DFT results

1. (11-1)-oriented monoclinic O6 Si2 W1 surface (No. 15), O termination above Si, from the bulk band edges: HSE E_vac − E_VBM 6.68 eV
2. (001)-oriented monoclinic Ge1 O5 Sn3 surface (No. 4), half a layer of Sn termination above Sn, from the bulk band edges: r²SCAN E_vac − E_VBM 4.73 eV
3. triclinic gadolinium bismuth oxide (Gd3BiO7) (No. 2), (001)-oriented surface, half a layer of Bi termination above 2 O, from the bulk band edges: HSE E_vac − E_VBM 6.15 eV
4. W3MoS8 (P-6m2), (0001) surface, ending in S over W, S, S, W, S, S and Mo, from the bulk band edges: HSE E_vac − E_VBM 5.50 eV
5. orthorhombic barium thulium sulfide (BaTm2S4) (No. 62), (101)-oriented surface, S termination above S, Tm, S and S, from the bulk band edges: r2SCAN+rVV10 (remark: 4f levels left out) E_vac − E_VBM 6.42 eV
6. (10-10)-oriented trigonal Li2ZrF6 surface, LiF2 termination above ZrF2, from the bulk band edges: HSE E_vac − E_VBM 10.49 eV
7. Ba2CuO3 (Immm), (101) surface, ending in Ba over O, from the bulk band edges: HSE (remark: The ionisation energy lies outside the usual range, so it may be wrong) E_vac − E_VBM 2.44 eV
8. LaCO (C2/m), (001) surface, ending in O over La, from the bulk band edges: r²SCAN E_vac − E_VBM 5.43 eV
9. orthorhombic strontium copper oxide (Sr3Cu2O5) (No. 71), (112)-oriented surface, Cu termination above O, from the bulk band edges: HSE E_vac − E_VBM 5.63 eV
10. (110)-oriented triclinic K2CdCr2O8·2H2O surface (No. 2), O termination above O and H, from the bulk band edges: r²SCAN E_vac − E_VBM 7.34 eV
11. (110)-oriented orthorhombic ordered Sn0.5Ge0.5O2 surface (No. 65), O termination above Sn, from the bulk band edges: HSE E_vac − E_VBM 9.42 eV
12. KYW2O8 (C2/c), (001) surface, ending in O over O and O, from the bulk band edges: r²SCAN E_vac − E_VBM 7.81 eV
13. monoclinic barium calcium gallium fluoride (BaCaGaF7) (No. 13), (001)-oriented surface, 3 F termination above Ba, from the bulk band edges: r²SCAN E_vac − E_VBM 7.72 eV
14. K4Mo2O6S2·3H2O (C2/c), (001) surface, ending in OH over K, from the bulk band edges: r²SCAN E_vac − E_VBM 6.21 eV
15. cubic cerium ruthenium phosphide (CeRu4P12) (No. 204), (100)-oriented surface, CeP4 termination above 4 P, from the bulk band edges: r²SCAN E_vac − E_VBM 4.77 eV
16. (010)-oriented beta-Bi2Ti4O11 surface, Bi2Ti4O11 termination above Bi2Ti4O11, from the bulk band edges: HSE E_vac − E_VBM 6.78 eV
17. (110)-oriented monoclinic As1 Be1 P1 Si1 surface (No. 9), half a layer of As termination above Be, from the bulk band edges: r²SCAN E_vac − E_VBM 5.09 eV
18. (110)-oriented chalcopyrite CaGeN2 surface, N termination above CaGe, from the bulk band edges: r²SCAN E_vac − E_VBM 4.53 eV
19. CuPt2S4 (P2/m), (10-1) surface, ending in S over Pt2S2, from the bulk band edges: HSE E_vac − E_VBM 6.37 eV
20. monoclinic calcium tin oxide (Ca2Sn3O8) (No. 12), (001)-oriented surface, Ca termination above 2 O, from the bulk band edges: HSE E_vac − E_VBM 6.68 eV
21. monoclinic calcium aluminum phosphide (Ca3Al2P4) (No. 15), (110)-oriented surface, AlP termination above Ca, from the bulk band edges: HSE E_vac − E_VBM 4.30 eV
22. hexagonal strontium aluminum oxide (SrAl12O19) (No. 194), (10-13)-oriented surface, Al (out of 3 Al) termination above half a layer of O and Al3O4, from the bulk band edges: HSE E_vac − E_VBM 7.24 eV
23. monoclinic silver oxide (AgO) (No. 14), (10-1)-oriented surface, O termination above 2 Ag, from the bulk band edges: r²SCAN E_vac − E_VBM 5.69 eV
24. (010)-oriented monoclinic Al(OH)2I·2H2O surface (No. 15), 2 H termination above 2 O, from the bulk band edges: r2SCAN+rVV10 E_vac − E_VBM 6.48 eV